DFT results

vdW-DF2 predicts that MoF6 adsorbed on bare RuAl(110) (coverage 1.00 per nm², reacted: split into MoF5 (on Al and Ru) and F (on Al and Ru), 1 Mo-F bond opened) (remark: the same calculation in r2SCAN+rVV10 missed its lab check; other products may be lower) has a reactive adsorption energy relative to the gas-phase molecule (negative = exothermic) of -3.33 eV.
ωB97M-V/SMD//B3LYP-D4 with no outer waters predicts that the aqueous equilibrium [Ce(H2O)8]³⁺ + Cl⁻ ⇌ [CeCl(H2O)7]²⁺ + H2O (remark: this method missed its lab check; the method's mean absolute error on like measurements is 8.1 log units) has a common logarithm of the equilibrium binding constant at 25 °C of 5.7 and a ΔrG⦵(25 °C) of -32.7 kJ/mol.
HSE06 on r2SCAN geometries predicts that an O atom (bonded to 3 In; to 4 In without the defect; 3.59 Å from the defect) at an O vacancy (charge 0; the missing O was bonded to 3 In; nearest metals In at 1.3 Å, In at 1.9 Å, In at 2.5 Å, In at 3.6 Å and In at 3.6 Å) in amorphous In-Ga-Zn oxide (In:Ga:Zn = 10:1:1) (remark: such values missed their lab check; a learned potential made the glass; includes a lasting rearrangement of the glass) has a C_Q(¹⁷O) of 4.96 MHz.
GGA-PBEsol gives Pca2₁ Hf₀.₅Zr₀.₅O₂ with 12.5% Dy on cation sites, compensated by vacancies on 3.12% of O sites (stress-free, one Hf₁₄Zr₁₄Dy₄O₆₂ SQS, monodomain, 1 = long axis, 3 = polarization direction with fluorite as the nonpolar reference) (remark: not checked against measurements) an elastic constant C44 of 69 GPa, an elastic constant C55 of 57 GPa and an elastic constant C66 of 94 GPa.
harmonic transition-state theory on r2SCAN+rVV10//rev-vdW-DF2 gives the reaction CH* → C* + H* on Si/Ti-terminated C54-TiSi2(131) (axes a < b < c) (remark: the same calculation in rev-vdW-DF2 missed its lab check on barriers) a log10(kf/s⁻¹) at 200 °C of -4.0, a log10(kf/s⁻¹) at 300 °C of -1.0 and a log10(kf/s⁻¹) at 400 °C of 1.1.
HSE06 on r2SCAN geometries gives an In atom (neighbours O at 2.11, 2.15, 2.18 and 2.19 Å; nearest metal Zn at 2.96 Å; 2.11 Å from the defect) at an O vacancy holding one H (charge 0; as H on metal; the missing O was bonded to 3 In; nearest metals In at 1.9 Å, In at 2.1 Å, In at 2.5 Å, Zn at 2.6 Å and In at 3.6 Å) in amorphous In-Ga-Zn oxide (In:Ga:Zn = 3:1:1) (remark: a learned potential made the glass; this form is never the stable one in HSE06) an atomic s spin population ρs in the PAW sphere of 0.065 electrons, an α minus β p-electron population in the atom's PAW sphere of 0.064 electrons and a spin-up minus spin-down d occupation in the atom's PAW sphere of 0.009 electrons.
LDA predicts that monoclinic (P21/c) ZrO2 with Ti on 18.8% of the cation sites (stress-free, one quasi-random Zr26Ti6O64 cell) (remark: not checked against measurements) has a min(apc, bpc, cpc) of 5.025 angstrom, an intermediate pseudocubic lattice constant of 5.121 angstrom and a longest pseudocubic lattice parameter of 5.205 angstrom.
B2GP-PLYP-D3(BJ)//ωB97X-D3(BJ) gives the gas-phase dissociative electron attachment e⁻ + NMe3 → CH2NMe2 + H⁻ (parent molecule: trimethylamine) (remark: not checked against measurements) a 0 K thermochemical limit for the reaction of 3.29 eV.
r²SCAN gives an O atom (bonded to 3 In and 1 Zn; 3.63 Å from the defect) at an O vacancy (charge 0; the missing O was bonded to 2 In and 2 Zn; nearest metals Zn at 1.7 Å, Zn at 1.8 Å, In at 2.4 Å, In at 2.7 Å and Zn at 2.7 Å) in amorphous In-Ga-Zn oxide (In:Ga:Zn = 5:1:3) (remark: such values missed their lab check; a learned potential made the glass) a C_Q(¹⁷O) of 1.36 MHz and an electric field gradient asymmetry parameter of 0.75.
PBEsol on r2SCAN geometries gives the model's only Hf atom bonded to five O in the monoclinic HfO2(010) in a stack of MIM structure with a monoclinic HfO₂(010) dielectric and TiN(001) electrodes (remark: atoms' shifts narrowly missed their lab check; one small model of the interface; the stack has a lower, rebuilt form; the shift's zero is unsure by a few tenths of an eV; the frozen core made Hf's shifts 21% too large in test molecules) an initial-state Hf 4f binding-energy shift (relative to the mean line 3 to 5.5 Å from the metal in the monoclinic HfO2(010)) of 0.26 eV.
r2SCAN + transition-state theory with r2SCAN vibrations gives a single Ir vacancy on Si-terminated IrSi(011) (MnP type) (ideal surface with the energetically preferred termination) (remark: this method missed its lab check on pure metals' adatoms; the perfect crystal would probably distort at 0 K; a lower path may exist; the crystal distorts easily, so it may depend on the cell; may not be converged with the cell's size) a decimal logarithm of the thickness-weighted surface mass diffusivity δD in cm³/s at 100 °C, [100] direction, in the stoichiometric crystal of -58.3, a decimal logarithm of the thickness-weighted surface mass diffusivity δD in cm³/s at 300 °C, [100] direction, in the stoichiometric crystal of -40.8 and a decimal logarithm of the thickness-weighted surface mass diffusivity δD in cm³/s at 400 °C, [100] direction, in the stoichiometric crystal of -35.9.
HSE06 ΔSCF on r2SCAN geometries gives an O atom (neighbours Ga at 1.83 Å (which has 4 O), Zn at 2.05 Å (4 O), Zn at 2.20 Å (4 O), In at 2.24 Å (5 O); 3.28 Å from the defect) at an O vacancy (charge +2; the missing O was bonded to 1 Ga and 3 Zn; nearest metals Zn at 2.1 Å, Zn at 2.4 Å, Ga at 2.5 Å, Ga at 2.9 Å and Zn at 3.2 Å) in amorphous multicomponent oxide with In, Ga and Zn cations in a mole ratio of 1:3:6 (remark: not checked against measurements; a learned potential made the glass; the structure isn't a minimum in HSE06; includes a lasting rearrangement of the glass; without the cell's charged background, about 0.2 eV higher per unit of positive charge) a ΔEB(O 1s) with respect to the pristine-film O average of 0.13 eV.